Within r²SCAN, rhombohedral Fe5 Ni1 O8 (space group #166) is found to have an atomic volume of 10 Å3/atom. Within HSEsol, tetragonal Ag1 Al1 P4 Si2 (space group #121) is found to have a computed E_g (direct) of 1.36 eV and a crystal density of 3.41 g cm⁻³. tetragonal Au1 F4 Li1 (space group #112) was studied in r²SCAN, where its crystal density equals 4.13 g cm⁻³ and its cohesive energy E_c equals 3.23 eV/atom. Within r2SCAN+rVV10, wulfenite (PbMoO4) (space group I41/a) is found to have an E_f of -2.0 eV/atom. Measurements on it find a formation enthalpy of -1051.9 kJ/mol (wulfenite, 298.15 K). Within r²SCAN, orthorhombic Cl5 F1 V2 (space group #43) is found to have an energy of the lowest non-ferromagnetic order relative to the ferromagnetic state of -4 meV per magnetic atom. rhombohedral As1 Na1 Te2 (space group #166) was studied in r²SCAN, where its first-step O₂ uptake by mass equals 2.0 %. Within HSE, tetragonal EuNbO₄ is found to have a net magnetization of 1.0 μB/atom. Within r²SCAN, hexagonal Au4 Ca1 Pt1 (space group #186) is found to have a net magnetization of 0.0 μB/atom. Within r²SCAN, cubic Ru2 Y1 (space group #227) is found to have an atomic volume of 18 Å3/atom. tetragonal Cu2 Hf1 Li2 Se4 (space group #111) was studied in GGA-PBE, where its crystal density equals 5.04 g cm⁻³, its energy above the lowest-energy combination of other phases equals 54 meV/atom and its cohesive energy E_c equals 3.87 eV/atom. trigonal Cs2 F6 Pb1 (space group #164) was studied in G0W0 from r2SCAN (with r2SCAN's spin-orbit coupling added), where its computed spin-orbit-corrected G0W0 minimum direct gap equals 7.46 eV and its smallest vertical gap minus band gap by single-shot GW including spin-orbit effects equals 0.00 eV. Within r²SCAN, orthorhombic LaTiO3 (space group Pnma) is found to have a net magnetization of 0.0 μB/atom. Experimentally, LaTiO3 (phase not stated) has a saturation moment per atom of 0.0014 μB (polycrystal, 4.2 K, weak ferromagnet, approximate value).